Sr2Au [No. 58] by HSE06 -> lowest optical phonon at the zone centre (negative if imaginary) 34.20 cm⁻¹
In4AlP2N3 [No. 44] by r2SCAN -> mean distance from N to its 4 nearest neighbours 2.164 Å
NaLiIn2O4 [I-4] by MACE-MPA-0 (machine-learned potential) -> volume 15.0 Å³/atom
Zr2C [No. 162] by PBEsol -> lowest optical phonon at the zone centre (negative if imaginary) 71.50 cm⁻¹
CdZn2S2Se [C222], +1.5% biaxial strain in the (001) plane, other dimensions held by HSE06 -> lowest optical phonon at the zone centre (negative if imaginary) 36.39 cm⁻¹
AlVO4 [No. 12] by PBEsol -> formation energy -2.66 eV/atom
HfV3N2 [No. 38], at the lattice parameters of HfZr3N2 by PBEsol -> calculated band gap 0.00 eV
Ba2Al3Ge [No. 187] by SevenNet-0 (machine-learned potential) -> volume 30.4 Å³/atom
ScPtCd [No. 107] by HSE06 (remark: doubtful: it includes the strain energy of another functional's geometry) -> formation energy -0.92 eV/atom
In2Al3N4As [No. 160] by HSE06 -> formation energy -0.62 eV/atom
TaVNi6 [Cmmm] by WC -> density of states within about 0.4 eV of the Fermi level 0.664 states/eV per atom
Ga5Al2SbAs6 [No. 160], uniaxial [11-20] strain of +1% by PBEsol -> energy relative to the unstrained cell 0.647 meV/atom, uniaxial stress, positive in tension 0.934 GPa